Crystal, Symmetry, Case, Method, Unit cell dimension a [Å], c [Å], Mass density [g/cm3], Average nearest-neighbor distance [Å], Smallest first-neighbour distance of selenium [Å], Longest Se bond length in the first coordination shell [Å]
Hf₃S₃Se₂Te, "P3m1, trigonal", +0.75% isotropic strain within the (0001) plane, r²SCAN+D3(BJ), 3.748, 18.42, 6.798, 2.626, 2.666, 2.669